DFT results

1. C4H4O4 (Pc): HSE theoretical least direct gap 4.58 eV, theoretical band gap with spin-orbit coupling 4.33 eV
2. C₁₂H₈FeN₁₀ (C2/m): HSE theoretical least direct gap 2.94 eV, theoretical band gap with spin-orbit coupling 2.90 eV
3. CoCaTeO₆ (Cc): HSE theoretical least direct gap 2.93 eV, theoretical band gap with spin-orbit coupling 2.92 eV
4. Ag2TeO5 (Cc): HSE theoretical least direct gap 1.29 eV, theoretical band gap with spin-orbit coupling 1.26 eV, theoretical least direct gap with spin-orbit coupling 1.29 eV
5. Ni₂Ag₂TeO₆ (C2/m): HSE theoretical least direct gap 2.27 eV, theoretical band gap with spin-orbit coupling 1.94 eV
6. AlBi₃Sb₂O₁₁ (Pc): HSE theoretical least direct gap 4.36 eV, theoretical band gap with spin-orbit coupling 3.88 eV, theoretical least direct gap with spin-orbit coupling 3.88 eV
7. Pu₂PaRb₂Se₆ (C2/m): HSE theoretical least direct gap 2.23 eV
8. Ag6PdF8 (P-31m): HSE theoretical least direct gap 2.16 eV
9. VNbO₄ (P2/c): HSE theoretical least direct gap 2.90 eV
10. NpMnLi₂O₆ (P1): r2SCAN+U theoretical least direct gap 0.99 eV, theoretical band gap with spin-orbit coupling 0.77 eV
11. NpPbLi₂Br₈ (P-1): r2SCAN+rVV10 theoretical least direct gap 1.39 eV, theoretical band gap with spin-orbit coupling 1.29 eV
12. LiSr₂CN₂Br₃ (Fd-3m): HSE theoretical least direct gap 5.23 eV, theoretical band gap with spin-orbit coupling 5.23 eV
13. ordered K₀.₂₅Li₀.₇₅CuF₃ (C2/m): HSE theoretical least direct gap 4.53 eV
14. K3Sc3PaS8 (R-3m): HSE theoretical least direct gap 1.43 eV
15. C10H18N2NiO8 (P21/c): r2SCAN+rVV10 theoretical least direct gap 3.11 eV
16. Hf2ON2 (P1): HSE theoretical least direct gap 3.16 eV, theoretical band gap with spin-orbit coupling 3.15 eV, theoretical least direct gap with spin-orbit coupling 3.16 eV
17. C₁₈H₂₁N (P-1): HSE theoretical least direct gap 5.34 eV, theoretical band gap with spin-orbit coupling 5.30 eV
18. VPaFe₂O₈ (I-4m2): HSE theoretical least direct gap 1.93 eV, theoretical band gap with spin-orbit coupling 1.69 eV
19. Al₆NaRb₂F₂₁ (C2): HSE theoretical least direct gap 9.57 eV, theoretical band gap with spin-orbit coupling 9.57 eV
20. SnBi₂Tl₂S₆ (P-31m): r2SCAN+rVV10 theoretical least direct gap 0.94 eV, theoretical band gap with spin-orbit coupling 0.10 eV
21. SrCa5O6 (C2/m): GW (G0W0@r2SCAN) theoretical least direct gap 6.61 eV, quasiparticle weight at valence top 0.77, quasiparticle weight at conduction bottom 0.84, theoretical band gap with spin-orbit coupling 6.28 eV, theoretical least direct gap with spin-orbit coupling 6.61 eV
22. Sr3SnCl8 (I4/mmm): HSE theoretical least direct gap 5.06 eV, theoretical band gap with spin-orbit coupling 4.54 eV, theoretical least direct gap with spin-orbit coupling 4.95 eV
23. C₂H₈AgClN₂O₄ (P2₁/c): HSE theoretical least direct gap 5.23 eV, theoretical band gap with spin-orbit coupling 5.13 eV
24. FeNiZnF₆ (P4₂nm): r2SCAN+U theoretical least direct gap 2.63 eV